Computed values

crystal & symmetry & theory & remark & theoretical Vickers hardness (H_v, empirical model) [GPa] & longitudinal sound speed in the polycrystalline material [km/s] & transverse acoustic velocity v_T in polycrystalline form [km/s] & elastic Debye temperature θ_D [K] & lab value \\
\hline
gallium antimonide & - & MACE-MPA-0+D3(BJ) (machine-learned potential) & - & 3.855 & 3.994 & 2.148 & 233.1 & Knoop hardness = 450 kgf/mm² (25 g load, orientation-dependent), longitudinal speed of sound = 4.26 km/s (298 K), transverse speed of sound = 2.52 km/s, Debye temperature = 265 K (bulk value) \\
SiSn7 & P-43m & DFT-LDA & doubtful & 2.651 & 3.580 & 1.750 & 186.1 & - \\
As3Ga4Sb & P-43m & PBE+D3 & doubtful: the k-mesh, or the interpolation on it, may be too coarse & 4.276 & 4.265 & 2.336 & 265.1 & - \\
As3In4P & P-43m & GFN1-xTB (tight binding) & - & 2.263 & 3.774 & 1.672 & 185.7 & - \\